Q: What does vdW-DF3-opt2 give for Hf(Ti) (3-fold site) in Ti3C2Si MAX phase (site fraction 1/24) (remark: doubtful: it includes the strain energy of another functional's geometry)?
A: The substitution energy is 0.23 eV.

Task: estimate the PBEsol result for Ag substituting for Cu (site 1 of 2) in Sr2Cu3O5 [Cmmm] (1 in 12).
Answer: substitution energy 1.03 eV

Q: What does AM05 give for Sc substituting for Ag in chalcopyrite AgInSe2 [I-42d] (1 in 10) (remark: doubtful: it includes the strain energy of another functional's geometry)?
A: The substitution energy is -1.19 eV.

Q: What does PBEsol give for Ni(Fe) in Nb2Fe3Co [R-3m] (site fraction 1/12)?
A: The substitution energy is 0.01 eV.

Task: estimate the BLYP result for Sn substituting for Ga in Fe4CoGa [P4/mmm] (1 in 4) (remark: doubtful: it includes the strain energy of another functional's geometry).
Answer: substitution energy 1.24 eV

Q: What does LDA give for Rb(Sr) in tetragonal SrHfO3 [I4/mcm] (site fraction 1/8) (remark: doubtful: it includes the strain energy of another functional's geometry)?
A: The substitution energy is 4.83 eV.

Task: estimate the HSE06 result for Y(La) in MgLa2GeO6 [R-3] (site fraction 1/8) (remark: doubtful: it includes the strain energy of another functional's geometry).
Answer: substitution energy 0.28 eV

Task: estimate the r2SCAN result for Ta substituting for U in Ba2UMnO6 [Fm-3m] (1 in 4) (remark: doubtful: it includes the strain energy of another functional's geometry).
Answer: substitution energy 1.16 eV

Task: estimate the PET-OMat-S (machine-learned potential) result for Ge(Co) in B2 CoFe (site fraction 1/16).
Answer: substitution energy 0.33 eV

Q: What does HSE06 give for Y substituting for Ba (site 1 of 2) in 6H-BaRuO3 [P63/mmc] (1 in 6) (remark: doubtful)?
A: The substitution energy is -1.85 eV.

Task: estimate the PBEsol result for Sn(Ge) in Ba2GeSe4 [P2_1/m] (site fraction 1/4).
Answer: substitution energy 0.10 eV

Q: What does r²SCAN+rVV10 give for Cu substituting for Pd (12-fold site) in Pd5HgAs [P4/mmm] (1 in 20)?
A: The substitution energy is 0.38 eV.

Task: estimate the HSE06 result for Ti(Zr) in WC-type ZrTe (site fraction 1/18).
Answer: substitution energy 0.89 eV

Q: What does MS-B86bl give for Pb(Si) (site 1 of 2) in Pt2Si [P31m] (site fraction 1/9)?
A: The substitution energy is 3.55 eV.

Task: estimate the HSE06 result for In(Al) in BaSrPdAl [R3m] (site fraction 1/7).
Answer: substitution energy -0.18 eV

Q: What does MS-PBEl give for Al substituting for Ga in LaY3Ga4 [P4/mmm] (1 in 16) (remark: doubtful: it includes the strain energy of another functional's geometry)?
A: The substitution energy is 0.49 eV.

Task: estimate the optB88-vdW result for Ge(Sb) (site 2 of 4) in ordered Sb2Se0.5Te2.5 [R3m] (site fraction 1/16) (remark: doubtful: it includes the strain energy of another functional's geometry).
Answer: substitution energy 0.12 eV

Q: What does r2SCAN give for S substituting for O (site 3 of 4) in Rb4CuSi2O7 [P-1] (1 in 14)?
A: The substitution energy is 2.54 eV.

Task: estimate the r2SCAN result for Ni(C) (2-fold site) in Mg2C3 [Pnnm] (site fraction 1/24).
Answer: substitution energy 3.73 eV

Task: estimate the HSE06 result for Ta(Mo) in Ti3MoSi4 [Pmmm] (site fraction 1/4).
Answer: substitution energy -0.31 eV

Task: estimate the PBEsol result for Cd(Ag) (site 3 of 3) in AuAg5In2 [Pbam] (site fraction 1/20).
Answer: substitution energy 0.07 eV

Q: What does r²SCAN+SOC give for Cu(Pd) (4-fold site) in La2Pd3AgP4 [C222] (site fraction 1/9) (remark: doubtful: it includes the strain energy of another functional's geometry)?
A: The substitution energy is 0.76 eV.

Q: What does SevenNet-0+D3(BJ) (machine-learned potential) give for Sb substituting for Te (site 5 of 6) in MgCd2Te3 [P3m1] (1 in 18)?
A: The substitution energy is 1.15 eV.

Task: estimate the PET-OMat-S (machine-learned potential) result for P(Se) (next to 4 Hg) in MgHg3Se2Te2 [Pmm2] (site fraction 1/8).
Answer: substitution energy 0.97 eV

Task: estimate the PBEsol result for Cd(Al) in PtAuAl4 [P4/mmm] (site fraction 1/16).
Answer: substitution energy 1.04 eV

Task: estimate the PBEsol result for S(Br) (4-fold site) in TlSnBr3 [Cmcm] (site fraction 1/18) (remark: doubtful).
Answer: substitution energy 1.35 eV

Q: What does PBEsol give for Pb(Li) in LiScTi2O6 [Pmc2_1] (site fraction 1/4)?
A: The substitution energy is 4.14 eV.

Task: estimate the r2SCAN result for Ge(As) (site 3 of 4) in In6GaAs7 [P1] (site fraction 1/14).
Answer: substitution energy 1.47 eV

Task: estimate the PBEsol result for Se(As) in chalcopyrite BeGeAs2 (site fraction 1/20).
Answer: substitution energy 0.41 eV

Task: estimate the SevenNet-l3i5 (machine-learned potential) result for As(Se) (next to 3 Cr and 1 In) in InCr4CoSe8 [I-4m2] (site fraction 1/16).
Answer: substitution energy 0.93 eV

Q: What does r2SCAN give for O substituting for Cl in K4HClBr2 [P2/m] (1 in 4)?
A: The substitution energy is 2.96 eV.

Task: estimate the MACE-MPA-0 (machine-learned potential) result for Sb(Te) (site 3 of 8) in HfZr2PtTe8 [P3m1] (site fraction 1/32) (remark: doubtful: it includes the strain energy of another functional's geometry).
Answer: substitution energy 1.36 eV